DFT results

rSCAN run on YNaSeTe (space group R3m, rhombohedral) (remark: doubtful: it includes the strain energy of another functional's geometry) finished: formation energy from the elements = -1.77 eV atom⁻¹
r²SCAN+D3(BJ) run on Lu2Y2GaN5 (space group R-3m) finished: formation energy from the elements = -1.66 eV atom⁻¹